Calculated properties

* AlH(CH3) adsorbed on Al-terminated θ-CuAl2(001): optB88-vdW//rev-vdW-DF2 (remark: the same calculation in rev-vdW-DF2 missed its lab check) formation energy relative to Al(s) and CH4(g) -0.22 eV
* gas-phase reaction cyclo[C(CHCH2)CHCHCHCHCH] → cyclo[C(CCH2)CHCHCHCHCH] + H: rev-vdW-DF2//PBE0-D3(BJ) ΔHr(T = 298 K) 413.3 kJ/mol